Simulation summary

surface reaction CCHCHCHC_ads → CHCHC_ads + CHC_ads over Ru(0001) | harmonic transition-state theory on r2SCAN+rVV10//rev-vdW-DF2 (remark: the same calculation in rev-vdW-DF2 missed its lab check on barriers) | log10 of the forward rate constant in s⁻¹ (200 °C) -4.3 | log10 of the forward rate constant in s⁻¹ (300 °C) -1.2 | log10 of the forward rate constant in s⁻¹ (400 °C) 0.9 | log10 of the backward rate constant in s⁻¹ (300 °C, per site at unit coverages) 2.1
step in which adsorbed CH3CCH and adsorbed O react to give adsorbed CH3CC and adsorbed OH on Mo(321) | harmonic transition-state theory on r2SCAN+rVV10//rev-vdW-DF2 (remark: the same calculation in rev-vdW-DF2 missed its lab check on barriers) | log10 of the forward rate constant in s⁻¹ (200 °C, per site at unit coverages) -2.4 | log10 of the forward rate constant in s⁻¹ (300 °C, per site at unit coverages) 0.3 | log10 of the forward rate constant in s⁻¹ (400 °C, per site at unit coverages) 2.3 | log10 of the backward rate constant in s⁻¹ (300 °C, per site at unit coverages) 3.7